DFT results

Calculations on the (10-11) surface of MgZnMnF6 [P-31c] (ending in F over F, Mn and Zn, from the bulk band edges) with r2SCAN+U yield an E_vac − E_VBM of 6.81 eV. Calculations on the defect chalcopyrite cadmium selenogallate(102) surface (CdGa2Se3-terminated, with Se beneath, from the bulk band edges) with r2SCAN+rVV10 yield an E_vac − E_VBM of 6.39 eV. Calculations on the (001) surface of LiCaSb [Pnma] (ending in Ca over Sb, from the bulk band edges) with hybrid DFT (HSE06) yield an E_vac − E_VBM of 2.68 eV. Calculations on the (201) surface of α-As2Te3 [C2/m] (ending in Te over Te and As, from the bulk band edges) with hybrid DFT (HSE06) yield an E_vac − E_VBM of 5.03 eV.